Calculated properties

HSE06 hybrid DFT predicts that HfTe4 [#11] (carriers: holes) has a smallest principal hole effective mass (HSE06) of 0.08 mₑ, a largest eigenvalue of the HSE06 hole effective mass tensor of 9.57 mₑ, an assured m*_DOS,h (HSE06) of 0.37 mₑ, a hole Fermi surface complexity factor (HSE06) of 3.7, an assured HSE06 complexity factor for holes of 3.7 and a minimum vertical separation between the two highest valence bands near the VBM (HSE06) of 0.40 eV. HSE06 hybrid DFT gives tin tungstate (SnWO4) [#52] (carriers: holes) a smallest principal hole effective mass (HSE06) of 2.16 mₑ, a largest eigenvalue of the HSE06 hole effective mass tensor of 4.20 mₑ, an assured m*_DOS,h (HSE06) of 4.92 mₑ, a hole Fermi surface complexity factor (HSE06) of 2.9, an assured HSE06 complexity factor for holes of 2.9 and a minimum vertical separation between the two highest valence bands near the VBM (HSE06) of 0.00 eV. HSE06 hybrid DFT gives AgZn2InTe4 [#82] (carriers: holes) a smallest principal hole effective mass (HSE06) of 0.45 mₑ, a largest eigenvalue of the HSE06 hole effective mass tensor of 0.46 mₑ, an assured m*_DOS,h (HSE06) of 0.65 mₑ, a hole Fermi surface complexity factor (HSE06) of 1.7, an assured HSE06 complexity factor for holes of 1.7 and a minimum vertical separation between the two highest valence bands near the VBM (HSE06) of 0.01 eV. HSE06 hybrid DFT gives Ba3OsN3 [#176] (carriers: holes) (remark: without spin-orbit coupling) a smallest principal hole effective mass (HSE06) of 0.80 mₑ, a largest eigenvalue of the HSE06 hole effective mass tensor of 2.50 mₑ, an assured m*_DOS,h (HSE06) of 0.78 mₑ, a hole Fermi surface complexity factor (HSE06) of 2.0, an assured HSE06 complexity factor for holes of 0.8 and a minimum vertical separation between the two highest valence bands near the VBM (HSE06) of 0.25 eV. HSE06 hybrid DFT predicts that AgCuZnSnTe4 [#82] (carriers: holes) has a smallest principal hole effective mass (HSE06) of 0.41 mₑ, a largest eigenvalue of the HSE06 hole effective mass tensor of 0.42 mₑ, an assured m*_DOS,h (HSE06) of 0.60 mₑ, a hole Fermi surface complexity factor (HSE06) of 1.7, an assured HSE06 complexity factor for holes of 1.7 and a minimum vertical separation between the two highest valence bands near the VBM (HSE06) of 0.00 eV. HSE06 hybrid DFT predicts that CdBe4Te5 [I-4] (carriers: holes) has a smallest principal hole effective mass (HSE06) of 0.44 mₑ, a largest eigenvalue of the HSE06 hole effective mass tensor of 0.45 mₑ, an assured m*_DOS,h (HSE06) of 0.68 mₑ, a hole Fermi surface complexity factor (HSE06) of 1.9, an assured HSE06 complexity factor for holes of 1.9 and a minimum vertical separation between the two highest valence bands near the VBM (HSE06) of 0.01 eV. HSE06 hybrid DFT predicts that SrSn3Se4 [R-3m] (carriers: holes) has a smallest principal hole effective mass (HSE06) of 0.15 mₑ, a largest eigenvalue of the HSE06 hole effective mass tensor of 0.25 mₑ, an assured m*_DOS,h (HSE06) of 0.16 mₑ, a hole Fermi surface complexity factor (HSE06) of 0.9, an assured HSE06 complexity factor for holes of 0.9 and a minimum vertical separation between the two highest valence bands near the VBM (HSE06) of 1.17 eV. HSE06 hybrid DFT predicts that ordered CdTe0.2S0.8 [#82] (carriers: holes) has a smallest principal hole effective mass (HSE06) of 0.98 mₑ, a largest eigenvalue of the HSE06 hole effective mass tensor of 1.11 mₑ, an assured m*_DOS,h (HSE06) of 0.95 mₑ, a hole Fermi surface complexity factor (HSE06) of 0.9, an assured HSE06 complexity factor for holes of 0.9 and a minimum vertical separation between the two highest valence bands near the VBM (HSE06) of 0.05 eV.